DFT results

r²SCAN predicts that AlHfPt (No. 189) has a bare intraband plasma frequency ħω_p of 3.48 eV, a lowest of the three principal unscreened plasma energies of 2.57 eV, a lowest-energy plasmon of 17.81 eV, a fraction of incident sunlight absorbed by an opaque specimen of 44 %, a visible transmittance T_vis at a film thickness of 10 nm of 22 % and a spectral extent of optical hyperbolicity of 0.00 eV.